{"compound": "orthorhombic tin(II) tungstate", "method": "r2SCAN", "tin electric field gradient (Vzz) [×10²¹ V/m²]": -17.3, "electric field gradient asymmetry η at the tin nucleus": 0.00, "tungsten electric field gradient (Vzz) [×10²¹ V/m²]": -28.2, "electric field gradient asymmetry η at the tungsten nucleus": 0.18}